Simulation summary

With r2SCAN+rVV10, we obtain for NaLiPbSnBi6 (P2_1/m, #11) a bulk modulus B of 30 GPa.
With r²SCAN, we obtain for the (112) facet of HfTaAl6 (P4/mmm, #123) an E_surf of 1.74 J/m^2.
With r²SCAN, we obtain for TaON (P2_1/c, #14) an E_form of -2.12 eV/atom.
Calculations on La2Sc3O7 (C2/m, #12) with r²SCAN yield a shear modulus μ of 90 GPa and a Young's modulus E of 228 GPa.